Calculations on Ca2MnIr4P3 [P-4m2] with LDA (remark: not the ground state; doubtful: it includes the strain energy of another functional's geometry) yield an energy of formation of -0.71 eV per atom. Calculations on SnC3Si12 [Fmm2] with PET-MAD-S 1.6 (machine-learned potential) yield an energy of formation of 0.29 eV per atom.